DFT results

* amorphous-phase InGaZnO4, O atom (bonded to 1 Ga and 2 Zn; 3.76 Å from the defect) at an O vacancy (charge 0; the missing O was bonded to 3 In and 1 Ga; nearest metals In at 1.8 Å, In at 2.0 Å, In at 2.2 Å, Ga at 2.4 Å and Ga at 3.3 Å): LAK on r2SCAN geometries (remark: such values missed their lab check; a learned potential made the glass) quadrupole coupling C_Q of ¹⁷O 4.00 MHz